Calculated properties

crystal & symmetry & theory & remark & result \\
\hline
AlAu6Y & No. 12 & r2SCAN meta-GGA & - & mean Bader basin volume (Y) 13.5 Å³; mean Bader basin volume (Au) 20.9 Å³; mean Bader basin volume (Al) 7.5 Å³ \\
CuFeO12V4 & No. 5 & r2SCAN+U & - & bulk over shear modulus 2.24; longitudinal sound speed 5.51 km/s; transverse sound speed 2.91 km/s; mean sound speed 3.26 km/s; Debye temperature 410 K; minimum lattice thermal conductivity 1.1 W/(m K) \\
Y2AuZn16 & R3m & r2SCAN meta-GGA & - & volume 16 Å³/atom \\
rubidium guanidinate (CH4N3Rb) & No. 62 & r2SCAN+rVV10 & - & electrons per atom (filled shells, H 1s) 0.5; band centre from the valence band top (filled shells, H 1s) -7.53 eV \\
C2SnTeZr4 & No. 187 & r2SCAN meta-GGA & - & unscreened plasma energy of free electrons 4.02 eV; least unscreened plasma energy over polarisations 2.07 eV; lowest plasmon 18.24 eV; sunlight absorbed by an opaque piece 47 %; daylight through a 10 nm film 31 %; width of hyperbolic range 0.00 eV \\
Al4Ni3 & No. 230 & r2SCAN meta-GGA & - & shear modulus 101 GPa; Young's modulus 248 GPa; Poisson ratio 0.23; density 5.21 g/cm³; hydrostatic bulk modulus 154 GPa; universal anisotropy index 0.02 \\
sodium lanthanum titanate (NaLaTi2O6) & No. 146 & HSE06 hybrid DFT & - & calculated band gap 3.8 eV \\
Ir3LaSi2 & No. 191 & r2SCAN meta-GGA & - & calculated band gap 0.0 eV \\
O11Se3V2 & No. 14 & r2SCAN meta-GGA & - & mean Bader basin volume (V) 6.7 Å³; mean Bader basin volume (Se) 14.9 Å³; mean Bader basin volume (O) 14.8 Å³ \\
Mg5Sc2Y & No. 139 & r2SCAN meta-GGA & - & states at the Fermi level per eV per atom of its element (Y 4d) 0.92; states at the Fermi level per eV per atom of its element (Sc 3d) 1.02 \\
Mg4Pd3Rh & No. 166 & r2SCAN meta-GGA & - & mean Bader charge (Mg) 1.58 e; mean Bader charge (Rh) -1.74 e; mean Bader charge (Pd) -1.53 e \\
At3CsGe & No. 160 & r2SCAN+rVV10 shifted to the HSE06 gap & - & calculated onset above band gap 0.02 eV; onset of direct absorption at 10 per μm 1.66 eV; direct absorption at 589 nm 26 per μm; efficiency of an ideal solar cell 0.5 μm thick by direct absorption 25.8 % \\
GeLaORu & No. 129 & r2SCAN+rVV10 & - & mean interband ε2 from 800 to 2500 nm 11 \\
ordered CaZr0.5Ti0.5SiO5 & No. 2 & r2SCAN meta-GGA & - & nearest neighbours (Si–O) 1.63 Å; nearest neighbours (Ti–O) 1.85 Å; nearest neighbours (Zr–O) 2.03 Å; nearest neighbours (Ca–O) 2.26 Å \\
Np3S8Tl3U & No. 166 & r2SCAN+rVV10 & - & energy of formation -1.5 eV/atom \\
AgNb3S8V & No. 160 & r2SCAN+rVV10 & metallic, and in good metals electrons carry most of the heat & bulk over shear modulus 1.69; longitudinal sound speed 4.63 km/s; transverse sound speed 2.66 km/s; mean sound speed 2.96 km/s; Debye temperature 332 K; minimum lattice thermal conductivity 0.79 W/(m K) \\